First-principles data

## TaNb2AlB8 (#191), vanadium-for-tantalum substitution, site fraction 1/4
DFT (LDA) results
remark: doubtful: it includes the strain energy of another functional's geometry
energy of substitution: -0.08 eV

## ScTi3 (#194), neutral Ti(i), supercell of 24 atoms, under titanium-rich conditions
PET-MAD-S 1.6 (machine-learned potential) results
defect formation energy: 2.12 eV